- yttrium platinum borocarbide in No. 139: r2SCAN meta-GGA theoretical density 11.05 g/cm^3, E_hull (compound itself excluded from the hull) 62 meV/atom, cohesion energy 6.61 eV atom⁻¹, density of states at the Fermi level 0.37 per eV per atom
- CsAu₄ intermetallic in No. 69: r2SCAN meta-GGA theoretical density 9.15 g/cm^3, E_hull (compound itself excluded from the hull) 16 meV/atom, cohesion energy 3.07 eV atom⁻¹, density of states at the Fermi level 0.24 per eV per atom
- lithium aluminum germanide Li₂AlGe in No. 225: r2SCAN meta-GGA theoretical density 3.12 g/cm^3, E_hull (compound itself excluded from the hull) 191 meV/atom, cohesion energy 2.82 eV atom⁻¹, density of states at the Fermi level 0.19 per eV per atom
- ruthenium iridium boride RuIr₃B in No. 160: r2SCAN meta-GGA theoretical density 18.15 g/cm^3, E_hull (compound itself excluded from the hull) 76 meV/atom, cohesion energy 6.85 eV atom⁻¹, density of states at the Fermi level 0.70 per eV per atom
- lead bismuth oxide Pb₃Bi₂O₃ in No. 11: r²SCAN+rVV10 theoretical density 9.10 g/cm^3, E_hull (compound itself excluded from the hull) 70 meV/atom, cohesion energy 3.72 eV atom⁻¹, density of states at the Fermi level 0.01 per eV per atom
- calcium hydride iodide in No. 129: r²SCAN+rVV10 theoretical density 3.97 g/cm^3, cohesion energy 3.31 eV atom⁻¹; vs experiment: density = 3.76 g/cm³ (PbFCl type)
- potassium silver oxide KAgO in No. 67: r²SCAN+rVV10 theoretical density 4.65 g/cm^3, E_hull (compound itself excluded from the hull) 52 meV/atom, cohesion energy 3.15 eV atom⁻¹; vs experiment: KAgO (tetragonal, I-4): density = 4.04 g/cm³ (X-ray density)
- potassium lithium iron fluoride KLi₂FeF₆ in No. 146: r²SCAN+U theoretical density 3.00 g/cm^3, E_hull (compound itself excluded from the hull) 59 meV/atom
- Zr₃Zn intermetallic in No. 123: DFT (PBEsol) theoretical density 6.95 g/cm^3, density of states at the Fermi level 1.01 per eV per atom
- GeO₆Se₂ in No. 14: r2SCAN meta-GGA theoretical density 4.26 g/cm^3, E_hull (compound itself excluded from the hull) -48 meV/atom, cohesion energy 4.01 eV atom⁻¹; vs experiment: density = 4.336 g/cm³ (α, monoclinic, single crystal, X-ray density from lattice parameters)
- PdThN in P4/nmm: r²SCAN+rVV10 theoretical density 10.02 g/cm^3, E_hull (compound itself excluded from the hull) 117 meV/atom, cohesion energy 6.52 eV atom⁻¹, density of states at the Fermi level 0.21 per eV per atom
- Ba2HgZnS4 in P21: r2SCAN meta-GGA theoretical density 5.26 g/cm^3, E_hull (compound itself excluded from the hull) 43 meV/atom, cohesion energy 3.74 eV atom⁻¹